Within r2SCAN, the (001) surface of Sr2CoScAsO3 (space group P4/nmm) (ending in O over Sr) is found to have a sphere-integrated magnetisation of the outermost cobalt atoms of 0.65 μB.
Within r2SCAN, a (101̄1) slab of trigonal Zr₃C₂N (space group No. 164) (top layer half a layer of Zr, then C, Zr and N) is found to have an E_vac − E_F of 2.40 eV.
A (010) slab of orthorhombic TaO₂ (space group No. 61) (top layer half a layer of O, then Ta, O, O, Ta, 2 O and Ta) was studied in r2SCAN, where its surface energy equals 1.49 J/m².
A H interstitial defect (Hᵢ) in orthorhombic Mg₂OSe (space group No. 59) was studied in HSE06, where its transition level (+/-) above E_v equals 2.22 eV and its transition level (+/-) below E_c equals 1.35 eV.
Within r²SCAN+rVV10 with HSE06 band edges, F substituting for O (FO) in triclinic C₄H₈Li₂O₈ (space group No. 2) (2i, frac. coords. 0.34 0.23 0.47, atomic μ fixed by the host's decomposition phases) is found to have a defect formation energy at mid-gap of 1.34 eV.
Within r2SCAN, a (001) slab of orthorhombic Ca₂BN₂F (space group No. 62) (top layer Ca, then N, from the bulk band edges) is found to have an electron affinity χ of 1.64 eV.
Within r2SCAN, a (101) slab of tetragonal ordered In₀.₅Ga₀.₅N (space group No. 122) (top layer half a layer of N, then In, from the bulk band edges) is found to have an IP of 4.68 eV.
A (101̄0) slab of hexagonal MgRbCl₃ (space group No. 194) (top layer half a layer of Rb₂Cl₂, then 2 Cl) was studied in r²SCAN+rVV10, where its shift of the outer Rb atoms toward the vacuum, relative to the slab midplane equals -0.30 Å and its shift of the outer Cl atoms toward the vacuum, relative to the slab midplane equals -0.07 Å.